First-principles data

When Fe substituting for Mo (site 3 of 4) in Mo4S5Se3 [P3m1] (8.33% Fe) is calculated with vdW-DF-cx (remark: doubtful), the net spin moment of the cell is 2 μB and the largest spin moment on one atom is 1.347 μB.

When Bi substituting for Sn in HfSnPtSe6 [P3m1] (1 in 4) is calculated with DFT-PBEsol (remark: doubtful), the net spin moment of the cell is 0.009 μB and the largest spin moment on one atom is 0.001 μB.

When Nb replacing Ti (Nb_{Ti}) in ordered Hf0.5Ti0.5O2 [Pmma, orthorhombic] (1/4 substitution) is calculated with DFT-PBE (remark: doubtful), the net spin moment of the cell is 0.228 μB and the largest spin moment on one atom is 0.218 μB.

We ran DFT-PBEsol on O replacing N (O_{N}) (site 2 of 4) in GeSi2N4 [P21/m, monoclinic] (1/16 substitution) and found that its net spin moment of the cell is 1 μB and its largest spin moment on one atom is 0.121 μB.

We ran rev-vdW-DF2 on a neutral missing F atom (V_{F}) in H4SnN2F2 [C2/m, monoclinic] (cell size N_atoms = 36) (remark: doubtful: the moment doesn't fit the electron count, so bands are partly filled on this k-mesh) and found that its net spin moment of the cell is 0.872 μB and its largest spin moment on one atom is 0.260 μB.

We ran DFT-PBEsol on In replacing Ti (In_{Ti}) in rhombohedral barium titanate (In doping level: 25%) (remark: doubtful) and found that its net spin moment of the cell is 0.250 μB and its largest spin moment on one atom is 0.022 μB.

We ran DFT-PBEsol on Sb replacing Se (Sb_{Se}) in chalcopyrite silver gallium selenide (Sb doping level: 6.25%) (remark: doubtful) and found that its net spin moment of the cell is 0.918 μB.

When Bi replacing Ge (Bi_{Ge}) in germanium nitride [I-43d, cubic] (1/12 substitution) is calculated with DFT-PBE (remark: doubtful: the moment doesn't fit the electron count, so bands are partly filled on this k-mesh), the net spin moment of the cell is 0.777 μB and the largest spin moment on one atom is 0.110 μB.

We ran DFT-PBE on a neutral missing Sb atom (V_{Sb}) in ordered In0.5Al0.5P0.5Sb0.5 [Pmm2, orthorhombic] (cell size N_atoms = 32) and found that its net spin moment of the cell is 0.998 μB and its largest spin moment on one atom is 0.051 μB.

When a neutral missing Si atom (V_{Si}) (site 1 of 2) in ordered Ge0.25Si0.75O2 [P-4, tetragonal] (cell size N_atoms = 24) is calculated with DFT-PBE, the net spin moment of the cell is 4 μB and the largest spin moment on one atom is 0.885 μB.

When a neutral Sn vacancy (site 2 of 2) in SnO2 [Cmmm] (under -2.4% of biaxial strain in the (110) plane, 24-atom cell) is calculated with DFT-PBE, the net spin moment of the cell is 3.938 μB and the largest spin moment on one atom is 0.557 μB.

We ran DFT (LDA) on a neutral missing As atom (V_{As}) in c-boron arsenide (cell size N_atoms = 32) and found that its net spin moment of the cell is 0.912 μB and its largest spin moment on one atom is 0.082 μB.

We ran DFT-PBEsol on Al substituting for Si (site 3 of 3) in Ge3Si3N8 [Pm] (1 in 6) (remark: doubtful: the moment doesn't fit the electron count, so bands are partly filled on this k-mesh) and found that its net spin moment of the cell is 0.750 μB and its largest spin moment on one atom is 0.072 μB.

When Cd substituting for Al in OsAl2 [I4/mmm] (under -1.6% of biaxial strain in the (001) plane, 1 in 32) is calculated with DFT-PBE (remark: doubtful), the net spin moment of the cell is 0.254 μB and the largest spin moment on one atom is 0.005 μB.

We ran HSE03 on N replacing O (N_{O}) in O'3-sodium nickel oxide (N doping level: 5.56%) and found that its net spin moment of the cell is 8 μB and its largest spin moment on one atom is 0.935 μB.

We ran rSCAN on a neutral interstitial H atom (H_{i}) in Pb3MgI8 [P2/m, monoclinic] (cell size N_atoms = 24) and found that its net spin moment of the cell is 1 μB and its largest spin moment on one atom is 0.282 μB.